Simulation summary

orthorhombic Al$_2$In$_2$N$_3$As in Cmm2; r2SCAN+D4; heat of formation: -0.5 eV atom⁻¹
NaPt3B in P6/mmm; r2SCAN+SOC; heat of formation: -0.5 eV atom⁻¹
K5H4Cl in Immm; LAK (remark: doubtful: it includes the strain energy of another functional's geometry); heat of formation: -0.7 eV atom⁻¹
chalcopyrite magnesium silicon phosphide; DFT-LDA; heat of formation: -0.4 eV atom⁻¹
Ba2LaTaO6 in C2/m; WC; heat of formation: -3.3 eV atom⁻¹
tetragonal VGe$_2$ (vanadium digermanide) in I4/mmm; DFT-LDA; heat of formation: -0.2 eV atom⁻¹
HfZrSnS6 in Cm; DFT-LDA; heat of formation: -1.3 eV atom⁻¹
tetragonal GaMg$_2$AgSe$_4$ in I$\bar{4}$2m; r²SCAN; heat of formation: -1.0 eV atom⁻¹
rhombohedral Hg$_5$Mg$_2$STe$_6$ in R3m; GGA-PBEsol; heat of formation: -0.3 eV atom⁻¹
4H-SiC in P63mc; SevenNet-l3i5 (machine-learned potential); heat of formation: -0.3 eV atom⁻¹; vs experiment: formation enthalpy = -66.6 kJ/mol (4H)
tetragonal GaZn$_2$Eu$_2$Ca in I4mm; GGA-PBEsol; heat of formation: -0.3 eV atom⁻¹
orthorhombic IrTi in Cmmm; GGA-PBEsol; heat of formation: -0.9 eV atom⁻¹
tetragonal InCu$_2$CaS$_4$ in I$\bar{4}$2m; GGA-PBEsol; heat of formation: -0.8 eV atom⁻¹
half-Heusler RhScTe; SCAN (remark: doubtful: it includes the strain energy of another functional's geometry); heat of formation: -1.3 eV atom⁻¹
Ta2WB2 in P4/mbm; HSE (remark: doubtful: it includes the strain energy of another functional's geometry); heat of formation: -0.8 eV atom⁻¹
tetragonal AlCo$_2$Si in P4/mmm; GGA-PBEsol; heat of formation: -0.6 eV atom⁻¹
NbVO5 in Pmn21; r2SCAN+D3(BJ); heat of formation: -2.6 eV atom⁻¹
BeSiAs2 in Pna21; SevenNet-0 (machine-learned potential); heat of formation: -0.2 eV atom⁻¹
monoclinic SnMgSSe in C2/m; GGA-PBEsol; heat of formation: -0.9 eV atom⁻¹
tetragonal CaH$_2$ (calcium hydride) in P4$_2$/mnm; DFT-LDA; heat of formation: -0.6 eV atom⁻¹; vs experiment: CaH2 (Pnma): formation enthalpy = -186.2 kJ/mol (298 K)
tetragonal Ru$_2$MoSi in P4/mmm; HSE (remark: doubtful: it includes the strain energy of another functional's geometry); heat of formation: -0.5 eV atom⁻¹
rhombohedral ordered Ge$_{3.5}$Si$_{2.5}$C in R3m; r²SCAN; heat of formation: 0.4 eV atom⁻¹
trigonal ReZrS$_2$Te$_2$ in P3m1; SCAN+rVV10; heat of formation: -0.6 eV atom⁻¹
SrCe3Hg4 in Im-3m; GGA-PBEsol; heat of formation: -0.3 eV atom⁻¹
hexagonal ordered Ta$_{0.75}$Nb$_{0.25}$N in P$\bar{6}$m2; RPA@r2SCAN; heat of formation: -1.3 eV atom⁻¹
BaAg2Zn in R-3m; r²SCAN; heat of formation: -0.2 eV atom⁻¹
MoSi2-type PdZr$_2$; optB86b-vdW; heat of formation: -0.5 eV atom⁻¹
tetragonal MoTi$_3$Ge$_2$ in P4/mmm; HSE (remark: doubtful: it includes the strain energy of another functional's geometry); heat of formation: -0.4 eV atom⁻¹
monoclinic SnIn$_2$Br$_2$I$_2$ in C2/m; r²SCAN; heat of formation: -0.8 eV atom⁻¹
KSrP in F-43m; MS2; heat of formation: -0.7 eV atom⁻¹
tetragonal Mg$_4$CsAs$_3$ in P4/mmm; PET-OMAD-S (machine-learned potential); heat of formation: -0.7 eV atom⁻¹
orthorhombic PtIrNiMn in Pmmm; r²SCAN; heat of formation: -0.3 eV atom⁻¹